Computed values

Task: estimate the transition-state theory on rev-vdW-DF2//r2SCAN+rVV10 result for the reaction Si-H* + SiMe3(NMe2) → Si-NMe2* + SiHMe3 (SiMe3(NMe2) = (dimethylamino)trimethylsilane) on 4H-SiC(0001), with one H on each top Si atom (0.98 nm² cell, gas at 10 Pa) (remark: this method missed its lab check on sticking probabilities; on the hexagonally stacked one of this polytype's two terraces; with estimated vibrations).
Answer: decadic logarithm of the rate coefficient in s⁻¹ for reaction out of the adsorbed state at 250 °C -23.0

Q: What does r2SCAN+rVV10 give for layered hexagonal (held flat) Al0.75Sc0.25N with Ti on 12.5% of the cation sites and compensating vacancies on 4.17% of the cation sites (stress-free, one quasi-random Al28Sc12Ti6N48 cell)?
A: The cell volume normalized per cation site is 21.64 Å^3 and the ratio of lattice constants c/a is 1.251.

Q: What does LC-ωPBE-D3(BJ)/SMD//B3LYP-D4 give for the hydrolysis of the Si-Si bond in Si(SiH3)2(OH)-SiH3 (a cluster model of silicon) in aqueous solution (1 further explicit water, in pure water, direct path with no adduct) (remark: this method missed its lab check; the change with temperature is unreliable)?
A: The log10 of the pseudo-first-order Eyring rate constant per bond in s⁻¹ at 80 °C in pure water is -9.6 and the log10 of the pseudo-first-order Eyring rate constant per bond in s⁻¹ at 160 °C in pure water is -6.7.

Task: estimate the r²SCAN result for diffusion of interstitial carbon in wurtzite ZnO (path: the lowest for long-range travel within one plane, charge +2) (remark: not checked against measurements).
Answer: migration energy barrier 0.97 eV

Q: What does rev-vdW-DF2 on r2SCAN+rVV10 geometries give for one Cr atom on a free-standing octahedral (1T) ZrS2 monolayer missing one S atom from the upper face and a nearest S atom from the lower face (remark: the same calculation in r2SCAN+rVV10 missed its lab check; the empty opening is metastable)?
A: The maximum binding energy over all sites, relative to the free atom (positive = bound) is 2.80 eV, the energy at the top of the pass-through barrier, relative to the atom far from the sheet is -1.75 eV, the most favorable site energy, adatom on the perfect sheet as reference is 0.21 eV and the ΔE_TS for passing through the sheet (ref. adatom on pristine sheet) is 1.26 eV.

Q: What does TASK give for O interstitial near the amorphous Al2O3/amorphous InGa3Zn2O8 interface (1.6 Å inside a-InGa3Zn2O8 from interface 2, coordinated by 1 O (q = +2) or by 2 Ga and 1 Zn (q = -2)) (remark: one site in one model; the glass itself may hold the carrier; includes a wider rearrangement of the stack; not converged with the cell's size; the same calculation in HSE06 missed its lab check)?
A: The +2/+1 CTL referenced to the VBM of amorphous InGa3Zn2O8 is 0.36 eV.

Task: estimate the r²SCAN result for 3C-SiC (F-43m) with Al on 3.12% of the Si sites (1.5×10²¹ cm⁻³) (periodic array of neutral dopants, at the undoped r2SCAN lattice, no spin-orbit coupling) (remark: not checked against measurements).
Answer: doped-to-undoped band velocity ratio at the Fermi surface, corrected for supercell band folding 0.95, spectral weight retained by the unfolded band at E_F 86 %, aluminum admixture in the band at the Fermi energy 2.8 % and replaced-atom character of the undoped band at the Fermi surface 0.8 %

Q: What does transition-state theory on r2SCAN+rVV10 with PBEsol's prefactor give for a single Rh adatom at a B step (with a triangular microfacet), with Sn in every second site of its edge, of Rh(111) (remark: this method missed its lab check on barriers; the adatom is metastable, as it's lower once it enters or rearranges the surface; the slab's magnetism may be an artefact; the added element's arrangement is assumed)?
A: The per-path rate constant for hopping along the foot of the step at 25 °C is 18 s⁻¹, the per-path rate constant for hopping along the foot of the step at 100 °C is 3000 s⁻¹, the per-path rate constant for hopping along the foot of the step at 250 °C is 1e+06 s⁻¹ and the per-path rate constant for hopping along the foot of the step at 400 °C is 2.5e+07 s⁻¹.

Q: What does transition-state theory on rev-vdW-DF2//r2SCAN+rVV10 give for Mo(CO)6 adsorbed on a full inhibitor layer of HCOOH (bound by HCOOH + OH* → CHO2* + H2O; 4.1 per nm²), less one molecule per cell, on a-SiO2 (4.1 OH/nm²) (1.45 nm² surface unit cell, gas-phase pressure of 10 Pa) (remark: not checked against measurements; one patch of a glass that a learned potential made; the slab has a lower form; with estimated vibrations)?
A: The log10 of the equilibrium site occupancy (fraction of sites) by the intact molecule at 250 °C, neglecting reactions is -7.7.

Task: estimate the r2SCAN+rVV10 result for one N atom on pristine 2D SiO2 (freestanding hexagonal bilayer) (at its deepest site) (remark: a lower state that displaces an atom of the sheet isn't counted).
Answer: net spin magnetic moment μ_s 3 μB

Q: What does r²SCAN give for an interstitial molybdenum atom (Mo(i)) in monoclinic HfO2 [P2_1/c] (N↑ − N↓ equivalent to 1 μB at q = -1 and 0 μB at q = -2) (remark: the host also self-traps holes; such energies were too low in their lab check)?
A: The vertical emission energy for radiative capture of a hole by the defect in charge state -2 is 3.61 eV.

Task: estimate the GGA-PBEsol result for perovskite-structured LaLuO3 (P21/m phase, (001) film, biaxial strain of -1%, a ≤ b in pseudocubic notation) (remark: the same calculation in r2SCAN+rVV10 missed its lab check; r2SCAN+rVV10 missed a lab check of how strain shifts anatase's soft mode).
Answer: soft-mode frequency (E ∥ a) 130 cm^-1, soft TO mode frequency for E ∥ b 88 cm^-1, soft phonon frequency for polarization along c 130 cm^-1, soft-mode dielectric strength normalised to the sum over all polar phonons (E ∥ a) 0.20, fractional soft-mode contribution to ε_ion along b 0.37 and soft-mode share of the c-axis lattice permittivity 0.18

Task: estimate the ωB97M-V//r2SCAN+rVV10 result for CF adsorbed on fluorinated α-Al2O3(0001), with 15.3 bridging F per nm² (coverage 0.73 per nm², intact) (remark: not checked against measurements; at best metastable, as a reacted form is lower in r2SCAN+rVV10).
Answer: adsorption energy (negative if bound) -0.10 eV

Task: estimate the LDA result for an anatase cell of 8 TiO2 units with 3 of its titanium atoms replaced by germanium (SG P2, 1 SQS cell, unstressed, ideal-anatase axes a ≤ b) (remark: the same calculation in PBEsol on the r2SCAN+rVV10 structure missed its lab check).
Answer: electronic contribution to the permittivity along a 5.60, high-frequency dielectric constant along b 5.60 and optical permittivity ε_∞ along c 5.55

Task: estimate the RPBE + transition-state theory with r2SCAN vibrations result for a missing aluminum atom (v(Al)) in Al3Lu [Pm-3m] (remark: the same calculation in r2SCAN missed its lab check on diffusion in compounds).
Answer: base-10 logarithm of the defect diffusivity in cm²/s at 300 °C -8.4

Task: estimate the transition-state theory on r2SCAN+rVV10 result for the reaction MoCl5 → MoCl4* + Cl* at a full inhibitor layer of trimethoxy(propyl)silane (bound by Si(nPr)(OMe)3 + H* → SiC5H13O2* + CH4O; 2.3 per nm²) on hydroxylated m-ZrO2(-111) with 4.5 bridging OH/nm² (1.33 nm² surface unit cell, gas-phase pressure of 10 Pa) (remark: not checked against measurements; a higher saddle may lie on the way; a surface atom is drawn up, over an unknown barrier; from a constrained structure, not a true saddle; other bonds change too; with estimated vibrations).
Answer: log₁₀ of the net reaction rate per surface site (s⁻¹) at 250 °C, side reactions ignored -23.5, log₁₀ of the net reaction rate per surface site (s⁻¹) at 400 °C, side reactions ignored -18.4 and log₁₀ of the net reaction rate per surface site (s⁻¹) at 550 °C, side reactions ignored -15.1

Task: estimate the LAK ΔSCF on r2SCAN geometries result for an O atom (of a hydroxyl; neighbours In at 2.16 Å (which has 5 O), In at 2.33 Å (5 O), In at 2.34 Å (6 O); H at 0.967 Å; 0.97 Å from the defect) at interstitial H (charge +1; as a hydroxyl; nearest metals In at 2.7 Å, In at 2.7 Å, In at 2.7 Å, In at 2.8 Å and In at 2.9 Å) in amorphous In2O3 (a-In2O3) (remark: a learned potential made the glass; without the cell's charged background, about 0.2 eV higher per unit of positive charge).
Answer: O 1s core-level binding energy shift relative to the O average in the defect-free film 1.65 eV

Q: What does r2SCAN ΔSCF on r2SCAN+rVV10 geometries give for a Ta atom (bonded to 5 Cl, and to 2 Ni and Si of the surface) of intact adsorbed TaCl5 on bare NiSi(010), in the setting Pnma, whose b is the shortest axis (coverage 0.89 per nm²) (remark: not checked against measurements; the thin slab distorts; the surface is metastable, as it has a lower form; at best metastable, as a reacted form is lower; less sure for a transition metal in a compound)?
A: The shift in Ta 4f7/2 core ionisation energy (binding energy plus adsorbate-free surface work function) relative to tantalum attached to 5 Cl in TaCl5 gas is -4.13 eV, the initial-state (IS) shift of the Ta 4f7/2 core-electron binding energy from that of Ta attached to 5 Cl in gaseous TaCl5, corrected by adding the adsorbate-free surface's work function is -0.74 eV and the screening contribution to the Ta 4f7/2 binding energy shift with respect to Ta bound to 5 Cl in gaseous TaCl5, with the work function of the adsorbate-free surface added is -3.39 eV.

Q: What does LAK + Boltzmann transport with a constant mean free path give for La4C5Cl2 [C2/m] (crystal structure from r²SCAN, cell edges b, c, a in order of increasing length) (remark: not checked against measurements)?
A: The orbital MR (B ⊥ I, Bλ = 100 T nm, three-axis average) is 5.9 %, the orbital MR (B ⊥ I, Bλ = 1000 T nm, three-axis average) is 100 %, the longitudinal orbital magnetoresistance Δρ/ρ at Bℓ = 100 T nm, averaged over three axes is 3.0 % and the longitudinal orbital magnetoresistance Δρ/ρ at Bℓ = 1000 T nm, averaged over three axes is 39 %.

Task: estimate the ωB97M-V/SMD//B3LYP-D4 with 12 explicit outer waters result for the aqueous species Fe(CN)(H2O)5²⁺ (octahedral, sextet, ligand bound by 1 C; ligand, in any protonation state: cyanide) (remark: a structure keeps a stray imaginary mode).
Answer: total IAO charge on the outer water molecules 0.84 e

Q: What does transition-state theory with Eckart tunneling on r2SCAN-D4//ωB97X-D3(BJ) (ωB97X-V for some structures) give for the gas-phase protolysis Ru(C2H5)Cp(CO)2 + HCl → Ru(C2H5)Cl(CO)2 + CpH (remark: the same calculation in ωB97M-V missed its lab check on rates; part of the path wasn't followed, so the barrier may be higher; a lower saddle may exist)?
A: The log10 of the high-pressure-limit rate constant (cm³ molecule⁻¹ s⁻¹) at 100 °C is -27.9, the log10 of the high-pressure-limit rate constant (cm³ molecule⁻¹ s⁻¹) at 200 °C is -24.7, the log10 of the high-pressure-limit rate constant (cm³ molecule⁻¹ s⁻¹) at 300 °C is -22.6 and the log10 of the high-pressure-limit rate constant (cm³ molecule⁻¹ s⁻¹) at 400 °C is -21.1.

Task: estimate the ωB97M-V/C-PCM//B3LYP-D4 with no outer waters result for aqueous complex formation ([Cu(H2O)6]^2+ + C6H5O^- = [Cu(C6H5O)(H2O)5]^+ + H2O) (ligand, in any protonation state: phenolate) (remark: the same calculation in ωB97M-V/SMD missed its lab check).
Answer: decadic logarithm of the complexation constant at 25 °C 16.0

Task: estimate the HSE06 result for O on N's site next to interstitial O in beta-Si3N4 [P63/m] (in its lowest form at each charge) (remark: not checked against measurements).
Answer: formation energy relative to the unstrained crystal at -1.5% hydrostatic volume strain, charge -3, Fermi energy at the valence band edge 120 meV, formation energy relative to the unstrained crystal at +1.5% hydrostatic volume strain, charge -3, Fermi energy at the valence band edge -132 meV, formation enthalpy change of the defect in charge state -3 with +2% equibiaxial strain in the (001) plane, Fermi energy at the valence-band edge -439 meV, ΔE_form (-1% strain, uniaxial stress ∥ [100], q = -3, E_F at VBM, most stable orientation) -69 meV and ΔE_form (+1% strain, uniaxial stress ∥ [100], q = -3, E_F at VBM, most stable orientation) -135 meV

Task: estimate the r2SCAN-D4/SMD//B3LYP-D4 result for the scission of the Si-N bond of Si(OH)3-NH2 (a Si3N4 model cluster) by H2F3⁻ in aqueous solution (extra explicit waters: 3, etchant: 1 M, mechanism: associative) (remark: this method missed its lab check; ωB97M-V's Si-N barriers are far below those from measured etch rates).
Answer: Gibbs free energy barrier at 25 °C (largest rise from the reactants or any preceding minimum) 22.8 kJ/mol and log10 of the pseudo-first-order Eyring rate constant per bond in s⁻¹ at 25 °C and 1 mol/L etchant 8.8

Task: estimate the r2SCAN-D4//PBE0-D3(BJ) result for the gas-phase reaction SiH3Me + H2O → SiH2Me(OH) + H2.
Answer: enthalpy of reaction at 298 K -83.6 kJ/mol

Task: estimate the r²SCAN result for tantalum at the boron position (Ta(B)) in Al7BN8 [Cm] (alloy with ordered site occupancies).
Answer: nearest-neighbour distance d_NN of Ta (neighbour: N), charge -1 2.14 Å and Ta dopant offset from the lattice site at q = -1 0.34 Å

Q: What does PBE0-D3(BJ)//ωB97X-D3(BJ) give for gas-phase dissociative attachment (e + In(SiH3) → SiH3 + In⁻) (remark: not checked against measurements; an atom's spin-orbit lowering may be too small)?
A: The thermochemical onset at 0 K is 1.65 eV.

Q: What does r2SCAN+rVV10 give for polar orthorhombic (Pca21) ZrO2 with Ga on 12.5% of the cation sites and F on 6.25% of the anion sites (stress-free, one quasi-random Zr28Ga4O60F4 cell, uniform polarization reversal through the tetragonal structure) (remark: this method missed its lab check; real films switch at far lower fields)?
A: The E_c (intrinsic, max. path slope, forward) is 8.1 MV/cm and the E_c (intrinsic, max. path slope, backward) is 4.7 MV/cm.

Task: estimate the r2SCAN+rVV10 result for the reaction H* + H* → H2(g) (recombinative desorption) at neighbouring atoms of two dimers in one row (Si-H and Si-H) on otherwise clean Si0.25Ge0.75(001)-2x1 (2.51 nm² surface cell) (remark: one random arrangement of the alloy).
Answer: zero-point energy correction to the activation energy -0.11 eV and zero-point vibrational energy (ZPVE) correction to the reaction energy for forming the separated products -0.16 eV

Task: estimate the HSE06 result for polar orthorhombic (Pca21) HfO2 with Al on 6.25% of the cation sites, Si on 3.12% of the cation sites and compensating vacancies on 1.56% of the O sites (stress-free, one quasi-random Hf29Al2SiO63 cell, single domain, axis 1 the long one and 3 along the polarization as counted from fluorite) (remark: not checked against measurements; the polar phase is strongly distorted).
Answer: substrate-clamped piezoelectric response d33,f along c -4.25 pm/V

Q: What does LDA give for magnesium- and niobium-codoped wurtzite GaN, with 25% and 12.5% of cation sites occupied, respectively (single-domain, fully relaxed Ga30Mg12Nb6N48 supercell, one special quasi-random structure) (remark: the same calculation in r2SCAN+rVV10 missed its lab check)?
A: The piezoelectric charge coefficient (d33) is 8.2 pm/V, the piezoelectric charge coefficient (d31) is -3.3 pm/V, the piezoelectric charge coefficient (d15) is -3.9 pm/V and the substrate-clamped piezoelectric response d33,f along c is 5.47 pm/V.

Q: What does HSE06 give for Ba on In's site in zinc-blende InAs [F-43m] (remark: this method missed its lab check)?
A: The highest stable charge q is 1 e and the lower end of the stable charge-state range is 0.00 e.